DFT results

Formula & Method & Remark & Reaction energy (each species adsorbed separately) [eV] \\
\hline
the reaction (EtCp)* → cyclo[C(CHCH3)CHCHCHCH]* + H* on Rh(100) & optB88-vdW//rev-vdW-DF2 & not checked against measurements & -0.40 \\